Calculated properties

Within optB88-vdW//rev-vdW-DF2, the reaction BC* → B* + C* on Si-terminated NiSi2(111) (remark: the same calculation in rev-vdW-DF2 missed its lab check) is found to have an activation barrier relative to the adsorbed reactant of 2.18 eV.
the breaking of the Si–O bond by an aqueous HF2⁻ ion in a Si(NH2)3-OSiH3 cluster representing silicon oxynitride (3 further explicit waters, etchant at 1 mol/L, associative path) was studied in LC-ωPBE-D3(BJ)/SMD//B3LYP-D4 (remark: this method missed its lab check; the change with temperature is unreliable; probably overstates the barrier, as another protonated group would leave first), where its log10 of the per-bond transition state theory rate in s⁻¹ at 80 °C in 1 M etchant equals -0.3.
Within r2SCAN-D4//ωB97X-D3(BJ), the gas-phase dissociative electron attachment e⁻ + VO(OiPr) → V(OiPr) + O⁻ (remark: not checked against measurements) is found to have a thermodynamic threshold (T = 0 K) of 4.98 eV.
Within hybrid DFT (HSE06), Si-site P in zircon-type ZrSiO4 (in its lowest form at each charge) (remark: not checked against measurements) is found to have a relaxation volume at charge +1, Fermi level at the top of the valence band of -1.6 Å³, a charge-state +1 relaxation volume, Fermi level pinned to the conduction band edge of 2.8 Å³, a biaxial strain coefficient of the formation energy ((001) plane, tensile strain positive) in charge state +1, Fermi energy at the valence-band maximum of -6 meV/% and a rate of change of formation energy with axial tensile strain, stress applied along [100] only, charge +1, electron chemical potential at the valence band maximum of -3 meV/%.
Within r2SCAN+rVV10, one H2 molecule in amorphous-phase Al2SiO5 (at one cell's lowest site, centred 2.48 Å from the nearest atom of the undisturbed glass, closest contact H to O 2.30 Å) (remark: not checked against measurements; a learned potential made the glass; bonds of the glass change; counted from a lower form of the glass) is found to have an incorporation energy relative to the isolated gas species (negative if bound) of 0.02 eV and a solution-energy zero-point correction ΔE_ZPE of 0.12 eV.
Interstitial Ru in ZrN (space group Fm-3m) was studied in DFT (r2SCAN) (remark: not checked against measurements), where its E_sol(Ru) vs. bulk Ru equals 8.51 eV.
Within r2SCAN+rVV10, polar orthorhombic (Pca21) HfO2 ((011) film at 0% biaxial strain, lowest unconstrained path found for polarization reversal in 32 formula units) is found to have a V_TS per cation of 33.59 Å³ and a calculated energy band gap (at the transition state) of 5.0 eV.
Within scalar-relativistic r2SCAN, an isolated system of one neutral oxygen atom and one neutral nickel atom (lowest electronic state found, spin-unrestricted) is found to have a number of spin-up minus spin-down electrons with the atoms 0.4 Å apart of 2, a number of spin-up minus spin-down electrons with the atoms 0.45 Å apart of 2, a number of spin-up minus spin-down electrons with the atoms 0.5 Å apart of 2, a number of spin-up minus spin-down electrons with the atoms 0.6 Å apart of 2, a number of spin-up minus spin-down electrons with the atoms 0.7 Å apart of 2 and a number of spin-up minus spin-down electrons with the atoms 0.8 Å apart of 2.